LiCuAl10O16 [P2/m] by rigid-ion Morse (force field) => mean atomic volume 8.5 Å^3/atom
Fe14CoPd [Pm-3m] by GGA-PBE => density of states within about 0.4 eV of the Fermi energy 0.796 states/eV per atom, DOS spin polarization near E_F -12.82 %, maximum local spin moment 2.592 Bohr magnetons, mixing energy relative to Fe7Co and Fe7Pd in the Im-3m structure -7.234 meV atom⁻¹
NaLi4ReO6 [C2] by r²SCAN => formation energy per atom -2.09 eV per atom
VSiC2 [R3m], (11-20) surface, 7.7 Å film by GGA-PBEsol => E_vac − E_F 4.52 eV
half-Heusler AuMnSn, neutral vacancy on the Au sublattice, 24-atom host supercell, chemical potentials taken from the elemental phases by GGA-PBEsol => formation enthalpy 1.63 eV
NiCu2 [Fm-3m], Ge replacing Cu, substitution level 1/16 by GGA-PBE (remark: doubtful: the moment doesn't fit the electron count, so bands are partly filled on this k-mesh) => total spin moment m_s of the cell 1.227 Bohr magnetons, maximum local spin moment 0.128 Bohr magnetons
TiSe [P63/mmc] by optB88-vdW (remark: doubtful: it includes the strain energy of another functional's geometry) => formation energy per atom -1.10 eV per atom [expt.: TiSe (phase not stated): formation enthalpy = -222 kJ/mol (298.15 K, provisional value, uncertainty 42 kJ/mol, phase homogeneity range uncertain, calorimetry)]
Hf4CN3 [Cmmm], neutral Hf vacancy (next to 1 C and 5 N), 32-atom cell, from the pure elements by r²SCAN => formation enthalpy 2.62 eV
ordered Hf0.75Zr0.25N [Imm2], (100) slab, thickness t = 6.3 Å by r²SCAN => density of states within about 0.2 eV of the Fermi energy 0.511 states/eV per atom
ordered Sr0.5Ca0.5O [P-6m2], (11-20) slab, thickness t = 5.1 Å by GGA-PBEsol => electron affinity 1.56 eV
TiMoC [I-4m2], (100) surface, 4.2 Å film by GGA-PBEsol => surface energy 2.29 J/m2
ordered Sn0.2Ge0.8Te [Cm], neutral Sn on the Ge site (site 2 of 4), 30-atom host supercell, chemical potentials taken from the elemental phases by GGA-PBE (remark: doubtful: it includes the strain energy of another functional's geometry) => formation enthalpy -0.11 eV
Cu2WS4 [P-42m], sheet, 1 layer by HSE => calculated minimum vertical band gap 2.880 eV
Sc2AlAs3 [Immm], (001) slab, thickness t = 5.7 Å by GGA-PBE => E_vac − E_F 3.96 eV
TiSnO4 [Cmmm], (010) slab, thickness t = 10.1 Å by HSE => ionisation energy 8.21 eV
TiSn2Se6 [R-3], neutral Li interstitial, 36-atom host supercell by PBE+D3(BJ) => largest atomic shift in the host crystal 0.283 Å